Computed values

We ran r2SCAN+D4 on BiO3Sb in Pnma, orthorhombic and found that its bulk modulus B_0 is 31 GPa.
We ran r2SCAN on Mg3S4Zn in Pmn2_1, orthorhombic and found that its bulk modulus B_0 is 64 GPa.